| Crystal | Case | Method | Remark | Result |
|---|---|---|---|---|
| cleavage of the Si–Si bond in the Si cluster model SiF<sub>3</sub>-SiH<sub>2</sub>SiH<sub>3</sub> by aqueous F⁻ | 3 additional explicit H₂O, etchant at 1 mol L⁻¹, associative reaction path | PBE0-D3(BJ)/SMD//B3LYP-D4 | this method missed its lab check | relative Gibbs energy of intermediate 1 (adduct, 25 °C, separated reactants = 0) -22.4 kJ/mol; G(TS2) − ΣG(isolated reactants) for the Si–O bond-forming step at 25 °C 4.8 kJ/mol; relative free energy at 25 °C of the adduct formed as the second intermediate, with the sum of the isolated reactants set to zero -3.1 kJ/mol; ΔG of the third saddle point relative to separated reactants, breaking of the Si-Si bond, 25 °C 48.8 kJ/mol; free energy of the third intermediate, with the bond cleaved and a new group attached to the centre, with respect to the isolated reactants at 25 °C 21.4 kJ/mol; Gibbs free energy change at 25 °C from the separated reactants to transition state 4 (in which 2 H transfers occur) 21.5 kJ/mol |
| aqueous-phase scission of the silicon–germanium bond in SiF<sub>3</sub>-Ge(GeH<sub>3</sub>)<sub>3</sub> (a molecular model for SiGe) by the F⁻ ion | 3 additional explicit H₂O, etchant at 1 mol L⁻¹, associative reaction path | PBE0-D3(BJ)/SMD//B3LYP-D4 | this method missed its lab check | relative Gibbs energy of intermediate 1 (adduct, 25 °C, separated reactants = 0) -13.6 kJ/mol; G(TS2) − ΣG(isolated reactants) for the Si–O bond-forming step at 25 °C 9.1 kJ/mol; relative free energy at 25 °C of the adduct formed as the second intermediate, with the sum of the isolated reactants set to zero -6.4 kJ/mol; ΔG‡ for Si-Ge bond cleavage via TS3 measured from the separated reactants at 25 °C 15.4 kJ/mol; free energy of the third intermediate, with the bond cleaved and a new group attached to the centre, with respect to the isolated reactants at 25 °C -2.1 kJ/mol; G<sub>rel</sub> of the 4th TS (H transfer, 25 °C, zero at separated reactants) -1.5 kJ/mol |
| H<sub>3</sub>PO<sub>4</sub>-induced Ti–O bond scission in Ti(OH)<sub>3</sub>-OSi(OH)<sub>3</sub> (a cluster representing titanium silicate) in water | 3 additional explicit water molecules, 1 M etchant, pathway in which the metal first binds the incoming group | PBE0-D3(BJ)/SMD//B3LYP-D4 | this method missed its lab check; includes the metal's uptake of water; the metal may hold too few waters; forms with a further bridge, which can be much lower, were left out | ΔG for forming the first intermediate, with the bond unbroken and a new non-water ligand on the metal, from the separate reactants at 25 °C -34.1 kJ/mol; G(TS2) − ΣG(isolated reactants) for the Ti–O bond-forming step at 25 °C -7.7 kJ/mol; ΔG of the second intermediate vs. separated reactants (bond intact, new ligand other than H2O on the metal, 25 °C) -37.5 kJ/mol; G(TS3, H transfer) − G(isolated reactants) at 25 °C -9.1 kJ/mol |